[LAK on r2SCAN geometries] Ga-Zn-O in the amorphous phase (Ga:Zn at. ratio 2:1), O atom (bonded to 3 Ga; 3.45 Å from the defect) at an O vacancy (charge +2; the missing O was bonded to 2 Ga and 1 Zn; nearest metals Ga at 1.8 Å, Zn at 2.3 Å, Ga at 2.4 Å, Ga at 3.1 Å and Ga at 3.1 Å) (remark: such values missed their lab check; a learned potential made the glass): ¹⁷O quadrupole coupling C_Q (eQV_zz/h) = 5.14 MHz
[rev-vdW-DF2//r2SCAN+rVV10] rearranged form of hydroxylated hexagonal La2O3(0001), with OH, after replacing 2.5 OH per nm² by Br, reaction OH(surface) + 1/2 Br2(g) → Br(surface) + 1/2 O2(g) + 1/2 H2(g), 1.20 nm² cell (remark: not checked against measurements; a rebuilt layer, which a real surface needn't reach): mean energy change of the reaction on going from zero to this coverage = 0.77 eV
[transition-state theory on RPBE//r2SCAN+rVV10] monoclinic HfO₂(-111) hydroxylated to 2.3 terminal OH/nm² and 2.3 bridging OH/nm², reaction O-H* + BCl3 → O-BCl2* + HCl (first ligand exchange), A_cell = 1.31 nm² (remark: r2SCAN+rVV10 missed its lab check on barriers; a higher saddle may lie on the way; other bonds change too; the saddle may be that of another motion; this method's largest rise lies between other states): common logarithm of the rate coefficient in s⁻¹ for reaction from the adsorbed state at T = 100 °C = 10.2, common logarithm of the rate coefficient in s⁻¹ for reaction from the adsorbed state at T = 200 °C = 11.1, common logarithm of the rate coefficient in s⁻¹ for reaction from the adsorbed state at T = 300 °C = 11.7, common logarithm of the rate coefficient in s⁻¹ for reaction from the adsorbed state at T = 400 °C = 12.1
[HSE06 hybrid DFT] YAl₃N₄ (yttrium aluminum nitride) (space group Cm), Pd replacing Y, ordered alloy (remark: less sure for a partly filled d or f shell; the host's gap may be too narrow): (1−/2−) defect level above the top of the valence band = 2.85 eV, (1−/2−) defect level below the bottom of the conduction band = 0.88 eV
[DLPNO-CCSD(T)/CBS//B3LYP-D4 plus ωB97M-V/SMD solvation] conversion of H₂O + Si(OH)₃(SiH(SiH₃)₂) to Si(OH)₄ + SiH₂(SiH₃)₂ in water, 1 M in pure H2O, no dissociation, no explicit solvent waters (remark: checked against only a few measurements): ΔG_rxn at 25 °C = -117.4 kJ/mol
[r2SCAN+rVV10] a shorted capacitor of polar (Pca21) Hf0.5Zr0.5O2 (001) on Ti-ended TiN(111) and under Ir(111), 8 cation planes thick, ordered alloy, rock-salt TiN and fcc Ir strained to fit the film, abrupt single-domain model, polarization counted from cubic fluorite, polarized away from the top interface, planes counted from the interface that the polarization points away from (remark: not checked against measurements; the top electrode is strained by up to 6.9%; the film became distorted at an interface): out-of-plane component of the cation–anion relative polar displacement for cation layer 2 = 0.19 Å, out-of-plane component of the cation–anion relative polar displacement for cation layer 3 = 0.21 Å, out-of-plane component of the cation–anion relative polar displacement for cation layer 4 = 0.20 Å, out-of-plane component of the cation–anion relative polar displacement for cation layer 5 = 0.20 Å, out-of-plane component of the cation–anion relative polar displacement for cation layer 6 = 0.20 Å, out-of-plane component of the cation–anion relative polar displacement for cation layer 7 = 0.12 Å
[LDA + Kubo-Greenwood on PBEsol geometries] Co₂Si (cobalt silicide) (space group Pnma), silicon atoms randomly occupying cobalt lattice sites, defect site fraction 6.2/100 overall, 9% on Co sites, FM initial guess, static ions, mean over x, y and z, σ = σ_↑ + σ_↓ (remark: may be somewhat high, as the method gives the perfect crystal a resistivity too; spin mixing could raise it; the host has few or slow carriers, so it may be off severalfold; any ferromagnetism of this host is weak, and may not be real): residual resistivity ρ0 = 171 uOhm cm, residual resistivity per unit defect concentration = 27 μΩ cm per % of sites
[HSE06 hybrid DFT] beta-Ga₂O₃, As replacing Ga, charge +1, spin 1/2, on the Ga site with 4 O at a mean 1.84 Å, about Cs symmetry, nucleus: O with 1 As at 1.77 Å and 2 Ga at 1.90 to 2.11 Å, 1.77 Å from the atom with the most spin, mean of 2 alike (remark: this charge is never the stable one): ¹⁷O A-tensor eigenvalue of smallest magnitude = -41.2 MHz, principal component of A(¹⁷O) with the second-largest magnitude = -42.2 MHz, ¹⁷O HFC principal value Aii (greatest in magnitude) = -71.4 MHz, core-polarization contribution to the ¹⁷O isotropic hyperfine coupling constant = 6.50 MHz
[r2SCAN meta-GGA] amorphous In-Ga-Zn oxide (In:Ga:Zn = 2:3:1), O atom (bonded to 1 In and 2 Ga; 2.86 Å from the defect) at interstitial H (charge -1; as a hydroxyl; nearest metals Zn at 2.4 Å, In at 2.5 Å, In at 2.5 Å, Ga at 2.7 Å and Ga at 2.7 Å) (remark: such values missed their lab check; a learned potential made the glass; metals trap two of the electrons, and in HSE06 such forms are almost never as stable as charge +1): ¹⁷O quadrupole coupling C_Q (eQV_zz/h) = 5.43 MHz, EFG tensor asymmetry = 0.10
[r2SCAN+rVV10//rev-vdW-DF2] reaction Ir(CH2CHCHCH2)(Cp)* → Ir(cyclo[CCHCHCHCH])(CH2CHCHCH2)* + H* on Ir(211) precovered with 7.7 O per nm², slab cell with a surface area of 1.82 nm² (remark: the same calculation in rev-vdW-DF2 missed its lab check on clean surfaces' barriers): activation energy from the adsorbed reactant = 1.20 eV, transition-state energy referenced to the vapor-phase reactant = -1.84 eV, ΔΔE_TS (covered − clean, each vs. gas phase) = 2.97 eV
[r2SCAN ΔSCF on r2SCAN+rVV10 geometries] amorphous Si₃N₄ terminated with 4.3 F and 4.3 NH per nm², O atom (bonded to 2 Si of the surface) of adsorbed atomic O, adsorbate coverage of 0.86 per nm² (remark: not checked against measurements; one small patch, and a learned potential made the glass; the surface is metastable, as it has a lower form; a bond of the surface opens): O 1s binding energy shift relative to O bonded to 2 H in gas-phase H₂O = -2.63 eV, initial-state term of ΔEB(O 1s) relative to O attached to 2 H in H₂O gas = 0.47 eV, O 1s BE shift due to final-state effects, referenced to O with 2 bonded H neighbors in H₂O vapor = -3.10 eV
[r2SCAN molecular dynamics] TiN(111), with a full layer of F in the places of the next N, recoil ejection of F from the surface, single recoil event of 7.286 eV, F knocked outward at 0° to the surface normal, starting 0.02 Å below the highest atom, 3 F-Ti bonds to the substrate, 0.93 nm² supercell at 0 K: height gained by the fluorine atom after 6.41 fs = 0.54 Å, height gained by the fluorine atom after 13.59 fs = 1.07 Å, height gained by the fluorine atom after 20.55 fs = 1.51 Å, height gained by the fluorine atom after 30.39 fs = 2.05 Å, height gained by the fluorine atom after 42.17 fs = 2.58 Å, height gained by the fluorine atom after 53.34 fs = 3.02 Å
[r2SCAN meta-GGA] Cr segregated at the Σ5 (210)[001] symmetric tilt grain boundary in fcc Cu, one solute per 0.86 nm² of boundary area (remark: only its sign was checked against measurements): Rice-Wang change in work of separation per solute atom, solute at its most stable site on either fracture surface (negative if embrittling) = 0.11 eV, solute-induced change in work of separation, with the solute at its most stable site on either fracture surface = 0.02 J/m^2
[GGA-PBEsol] Q³ α-cristobalite SiO₂(101) surface (4.9 SiOH nm⁻²), band of the rock of CH3 bonded to Al (mixed with the motion of the slab's own bonds; antisymmetric Al-O stretch of O bonded to two Al and C; the lower in wavenumber of 2 such; 6 modes per cell) at the reacting site after the step O-SiMe3* + [AlMe2(OiPr)]2 → O-Al2Me3(OiPr)2* + SiMe4 (earlier: SiMe3(NMe2) binds at O-H and loses NMe2 as HNMe2), 1.6 nm² per periodic cell (remark: not checked against measurements; the product may have lower forms; less sure, as it couples to atoms that were held): infrared band strength per cell for out-of-plane polarisation = 24 km/mol
[HSE06 hybrid DFT] w-AlN, Ca–vacancy complex (Ca(Al)–V(Al)), net spin moment: 1 μB for charge -1, 2 μB for charge -2, metastable defect configuration for charge -2 (remark: a lower electronic state was found; the pair isn't bound at some charges; such values missed their lab check): ΔE_rel at q = -1, initial geometry q = -2 = 1.24 eV, SHR in charge state -1, from the geometry of charge state -2 = 26, ħΩ (charge -1, -1/-2 configuration coordinate) = 43 meV, ΔE_rel at q = -2, initial geometry q = -1 = 1.22 eV, SHR in charge state -2, from the geometry of charge state -1 = 24, ħΩ (charge -2, -1/-2 configuration coordinate) = 45 meV
[LAK on r2SCAN geometries] Ga-Zn-O in the amorphous phase (Ga:Zn at. ratio 5:1), O atom (bonded to 2 Ga and 1 Zn; 2.77 Å from the defect) at an O vacancy with one H 2.4 Å away (charge -1; as H on metal; the missing O was bonded to 3 Ga; the metals nearest to the vacant site are Ga at 1.5 Å, Ga at 1.7 Å, Ga at 2.1 Å, Ga at 3.1 Å and Zn at 3.4 Å) (remark: such values missed their lab check; a learned potential made the glass; metals trap two of the electrons): ¹⁷O quadrupole coupling C_Q (eQV_zz/h) = 5.04 MHz